{"compound": "ilmenite-type zinc metastannate", "space_group": "No. 148", "system": "(0001)-oriented surface", "method": "the study of adsorption in HSE06+D4 (starting from r2SCAN's structures)", "HSE06-D4 adsorption energy of OH [eV]": 2.32}
{"compound": "SrLaFeO4", "space_group": "P4/nmm", "system": "(001) surface", "method": "the study of adsorption in HSE06+D4 (starting from r2SCAN's structures)", "HSE06-D4 adsorption energy of OH [eV]": 1.39}
{"compound": "praseodymium nickel antimonide (PrNi₃Sb₂)", "space_group": "No. 12", "system": "(100)-oriented surface", "method": "the study of adsorption in HSE06+D4 (starting from r2SCAN's structures)", "HSE06-D4 adsorption energy of OH [eV]": -1.46, "ΔE_ads of Cl (HSE06-D4) [eV]": -2.40, "HSE06-D4 adsorption energy of Cl relative to that of OH [eV]": -0.94}
{"compound": "YMg11Ni", "space_group": "C2/m", "system": "(010) surface", "method": "the study of adsorption in HSE06+D4 (starting from r2SCAN's structures)", "HSE06-D4 adsorption energy of OH [eV]": -1.70, "ΔE_ads of Cl (HSE06-D4) [eV]": -2.26, "HSE06-D4 adsorption energy of Cl relative to that of OH [eV]": -0.56}
{"compound": "zirconium copper germanide (Zr₂CuGe₄)", "space_group": "No. 63", "system": "(171)-oriented surface", "method": "the study of adsorption in HSE06+D4 (starting from r2SCAN's structures)", "HSE06-D4 adsorption energy of OH [eV]": -1.387}
{"compound": "LiNiO₄Sb", "space_group": "No. 74", "system": "(101)-oriented surface", "method": "the study of adsorption in HSE06+D4 (starting from r2SCAN's structures)", "HSE06-D4 adsorption energy of OH [eV]": 0.16}
{"compound": "Ti-Ni compound Ti₃Ni₅", "space_group": "No. 123", "system": "(110)-oriented surface", "method": "the study of adsorption in HSE06+D4 (starting from r2SCAN's structures)", "HSE06-D4 adsorption energy of OH [eV]": -2.19, "ΔE_ads of Cl (HSE06-D4) [eV]": -2.59, "HSE06-D4 adsorption energy of Cl relative to that of OH [eV]": -0.41}
{"compound": "CaZn11", "space_group": "I41/amd", "system": "(210) surface", "method": "the study of adsorption in HSE06+D4 (starting from r2SCAN's structures)", "HSE06-D4 adsorption energy of OH [eV]": -1.10, "ΔE_ads of Cl (HSE06-D4) [eV]": -1.91, "HSE06-D4 adsorption energy of Cl relative to that of OH [eV]": -0.81}
{"compound": "zircon-type LuVO4", "space_group": "I41/amd", "system": "(110) surface", "method": "the study of adsorption in HSE06+D4 (starting from r2SCAN's structures)", "HSE06-D4 adsorption energy of OH [eV]": 1.96}
{"compound": "La₃O₇Sb", "space_group": "No. 63", "system": "(101)-oriented surface", "method": "the study of adsorption in HSE06+D4 (starting from r2SCAN's structures)", "HSE06-D4 adsorption energy of OH [eV]": 0.33}
{"compound": "calcium platinum phosphide (Ca₂Pt₈P)", "space_group": "No. 38", "system": "(151)-oriented surface", "method": "the study of adsorption in HSE06+D4 (starting from r2SCAN's structures)", "remark": "on one of two sides that nearly tie", "HSE06-D4 adsorption energy of OH [eV]": -0.51}
{"compound": "layered lithium trititanate", "system": "(001)-oriented surface", "method": "the study of adsorption in HSE06+D4 (starting from r2SCAN's structures)", "HSE06-D4 adsorption energy of OH [eV]": 2.01}